{"compound": "rhombohedral ordered InTe0.5Se0.5", "space_group": "R3m, #160", "method": "hybrid DFT (HSE06)", "computed energy gap [eV]": 0.45}
{"compound": "CdHgSSe", "space_group": "P3m1", "system": "-1.5% uniaxial strain along [11-20]", "method": "PET-OMat-S (machine-learned potential)", "cell volume per atom [A^3/atom]": 28.3}
{"compound": "Ti3Pt3Ge2Si", "space_group": "C2221", "method": "DFT (LDA)", "remark": "doubtful: it includes the strain energy of another functional's geometry", "formation enthalpy [eV per atom]": -0.92}
{"compound": "monoclinic ZrTaNb4N6", "space_group": "C2/m, #12", "system": "+2% biaxial strain in the (100) plane, other dimensions held", "method": "vdW-DF2", "computed energy gap [eV]": 0.00}
{"compound": "Ti2N2Se", "space_group": "Cmc21", "method": "SevenNet-l3i5+D3(BJ) (machine-learned potential)", "remark": "without LO-TO splitting", "highest phonon wavenumber at q = 0 (without LO–TO splitting) [cm-1]": 791}
{"compound": "monoclinic ThTi2O6 (thorium titanate)", "space_group": "C2/c, #15", "system": "+1% uniaxial strain along [010], other dimensions held", "method": "DFT (r2SCAN)", "remark": "doubtful", "hole conductivity effective mass (directional harmonic mean) [m_0]": 2.353}
{"compound": "rhombohedral ordered LiTa0.5Nb0.5Se3", "space_group": "R3, #146", "method": "DFT (PBE)", "computed minimum direct band gap [eV]": 0.436}
{"compound": "tetragonal Ba122", "space_group": "I4/mmm, #139", "system": "+3% uniaxial strain along [110]", "method": "DFT (PBE)", "remark": "doubtful", "average strain perpendicular to the loading direction [%]": -0.873}
{"compound": "rhombohedral Lu4Ti3O12", "space_group": "R-3, #148", "system": "at 8 GPa", "method": "DFT (PBEsol)", "electron effective mass m* [m_0]": 1.29}
{"compound": "tetragonal BaCoNiAs2", "space_group": "I-4m2, #119", "method": "DFT (PBEsol)", "unit cell dimension a [Å]": 3.965, "lattice parameter c [Å]": 12.26, "mass density [g/cm3]": 6.979, "avg. NN distance rNN [Å]": 2.527}
{"compound": "monoclinic Ti3TaNi2Al6", "space_group": "P2/m, #10", "method": "DFT (PBE)", "cell volume per atom [A^3/atom]": 15.0}
{"compound": "tetragonal SnWO5", "space_group": "I4mm, #107", "system": "at 3 GPa", "method": "DFT (PBE)", "cell volume per atom [A^3/atom]": 18.6}